r2SCAN predicts that Ba2Ag4In5 [Fmmm] has a cell volume per atom of 27 Å3/atom. r2SCAN+U gives Ra$_{2}$FePuO$_{6}$ [Fm$\bar{3}$m, #225] a convex hull distance ΔE$_{hull}$ of 0.0 meV/atom, a mass density of 9.40 g/cc and a formation energy per atom including spin-orbit coupling of -2.851 eV per atom. r2SCAN+U predicts that V2O4(OH) [C2/m] has a net spin moment of 0.1 Bohr magnetons per atom. HSE06 gives C$_{16}$H$_{36}$I$_{8}$N$_{4}$O$_{4}$Pb$_{3}$ [P$\bar{1}$, #2] a calculated minimum direct band gap of 3.92 eV, a calculated E$_{g}$ (with SOC) of 3.12 eV and a calculated smallest same-k valence-to-conduction gap with SOC of 3.14 eV. r2SCAN gives PdAs2 [Pnnm] an intensity reflection coefficient at 450 nm of 59 %, an intensity reflection coefficient at 550 nm of 54 %, an intensity reflection coefficient at 633 nm of 55 % and an intensity reflection coefficient at 650 nm of 55 %. r2SCAN gives Zr$_{2}$Rh$_{6}$C [Fm$\bar{3}$m, #225] an imaginary part of the interband dielectric function at 0.5 eV of 41, an imaginary part of the interband dielectric function at 0.75 eV of 29, an imaginary part of the interband dielectric function at 1 eV of 21, an imaginary part of the interband dielectric function at 1.25 eV of 13, an imaginary part of the interband dielectric function at 1.5 eV of 25 and an imaginary part of the interband dielectric function at 2 eV of 23. r2SCAN predicts that HfAu$_{2}$Zn$_{3}$ [P6/mmm, #191] has a cell volume per atom of 17 Å3/atom. r2SCAN gives PdGeIrO$_{6}$ [P$\bar{3}$1c, #163] a Pd 4d orbital occupancy per atom of 8.1, a normalized first moment of the occupied Pd 4d projected density of states about E$_{F}$ of -3.66 eV, a Ge 4s orbital occupancy per atom of 0.6, a normalized first moment of the occupied Ge 4s projected density of states about E$_{F}$ of -8.57 eV, a Ge 4p orbital occupancy per atom of 0.9 and a normalized first moment of the occupied Ge 4p projected density of states about E$_{F}$ of -6.31 eV.